First-principles data

NbSc2Se6Ta in #146, +3% biaxial strain parallel to (0001) by SevenNet-0 (machine-learned potential) -> energy relative to the unstrained structure 12.24 meV/atom, avg. in-plane stress (+ = tension) 2.748 GPa
GaAl3N4 in P-4m2 by PBEsol+D3(BJ) -> lowest q = 0 optical phonon frequency ν_opt (minus sign if imaginary) 180.4 1/cm
Sc2HfO5 in Cmc21, -2.4% uniaxial strain along [100] by MACE-MPA-0 (machine-learned potential) -> mean atomic volume 13.6 Å^3/atom
B4NiTb in #139 by PBE -> mean atomic volume 10.1 Å^3/atom
NaO6ScTi2 in #123 by PBEsol (remark: without LO-TO splitting) -> highest optical phonon frequency at Γ 838 1/cm
MoN2Nb in #194 by WC -> average DOS within approximately ±0.2 eV of the Fermi level 0.332 states/eV per atom
AlSb in #216, +1.2% biaxial strain parallel to (111) by PBE+D3(BJ) -> effective mass of electrons 0.17 m₀ [expt.: unstrained AlSb (F-43m): electron mass = 0.3 m_e (optical)]
IIn2P in #187 by LDA -> calculated Eg^dir 0.718 eV
ordered In0.5Al0.5Sb in #160, +0.75% biaxial strain parallel to (0001) by PBEsol -> lowest q = 0 optical phonon frequency ν_opt (minus sign if imaginary) 38.81 1/cm
WMo3O12 in Pm by rVV10 -> harmonic mean of the directional hole effective masses 1.795 m₀
Ti3NbCo12 in Cmmm by LDA -> average DOS within approximately ±0.4 eV of the Fermi level 1.302 states/eV per atom
Na3O4Sb in #218, -1% biaxial strain parallel to (111) by r2SCAN -> calculated energy band gap 2.97 eV